Simulation summary

Q: What does hybrid DFT (HSE06) give for a vacant O site with NH introduced, near the interface of amorphous SiO₂ on amorphous InGaZnO₄ (6.4 Å into the amorphous InGaZnO4 from interface 1) (remark: one site in one model; a nearby site is lower; a lower state of another sort isn't counted; a lower structure may be missing; the passivant doesn't stay bonded at the defect; includes a wider rearrangement of the stack; an unsure charge correction; not checked against measurements)?
A: The reaction energy for passivation with N₂ and H₂ molecules as sources and sinks of atoms (negative if exothermic), E_F at mid-gap of amorphous InGaZnO₄ is -0.79 eV and the passivation energy by reaction with NH₃ and release of H₂, negative if exothermic, Fermi level at midgap of amorphous InGaZnO₄ is 0.32 eV.